DFT results

According to HSE06, a neutral Ta-site vacancy (site 2 of 2) in Hf$_{3}$Ta$_{4}$C$_{7}$ [No. 12] (supercell size: 42 atoms, reference: pure elements) (remark: doubtful: it includes the strain energy of another functional's geometry) has a defect formation energy of 4.87 eV.
At the PBEsol level, the neutral P self-interstitial in Na$_{3}$Ba$_{3}$PBi$_{2}$ [No. 157] (supercell size: 27 atoms, reference: pure elements) (remark: doubtful) shows a defect formation energy of 0.18 eV.
At the r2SCAN level, a neutral As-site vacancy (site 2 of 3) in In$_{5}$AlAs$_{3}$Sb$_{3}$ [No. 156] (supercell size: 36 atoms, reference: pure elements) shows a defect formation energy of 2.52 eV.
According to PET-OMat-S (machine-learned potential), a neutral Cd-site vacancy (site 3 of 3) in Pb$_{4}$Cd$_{3}$S$_{5}$Te$_{2}$ [No. 1] (supercell size: 28 atoms, reference: pure elements) has a defect formation energy of 1.56 eV.
According to HSE06, a neutral Ca vacancy in SrCaCu2P2 [P-3m1] (24-atom cell, from the pure elements) (remark: doubtful: it includes the strain energy of another functional's geometry) has a defect formation energy of 4.11 eV.
At the MACE-MPA-0+D3(BJ) (machine-learned potential) level, a neutral Cd-site vacancy (site 3 of 4) in Cd$_{4}$ZnS$_{4}$Se [No. 8] (supercell size: 30 atoms, reference: pure elements) shows a defect formation energy of 3.10 eV.
At the r²SCAN+rVV10+SOC level, a neutral Mg-on-In antisite in Mg9In2Al [P4/mmm] (48-atom cell, from the pure elements) (remark: doubtful: it includes the strain energy of another functional's geometry) shows a defect formation energy of 0.56 eV.
At the r²SCAN+D4 level, the neutral O self-interstitial in hexagonal LaH$_{3}$O$_{3}$ [No. 176] (supercell size: 28 atoms, reference: pure elements) (remark: doubtful: it includes the strain energy of another functional's geometry) shows a defect formation energy of 0.62 eV.
According to PET-OMat-S (machine-learned potential), a neutral Te-site vacancy (site 1 of 2) in Sc$_{6}$Si$_{2}$Te$_{3}$Se [No. 2] (supercell size: 36 atoms, reference: pure elements) has a defect formation energy of 3.38 eV.
According to r2SCAN, neutral C on the Cr site (site 2 of 2) in MoCrC$_{2}$ [No. 164] (supercell size: 32 atoms, reference: pure elements) has a defect formation energy of 5.85 eV.
According to PET-MAD-S 1.6 (machine-learned potential), a neutral As-on-P antisite (site 2 of 3) in Nb8As3P5 [Cmm2] (32-atom cell, from the pure elements) has a defect formation energy of 0.64 eV.
At the N12 level, a neutral As-site vacancy (site 1 of 3) in InGaAsSb [No. 25] (supercell size: 24 atoms, reference: pure elements) (remark: doubtful: it includes the strain energy of another functional's geometry) shows a defect formation energy of 2.23 eV.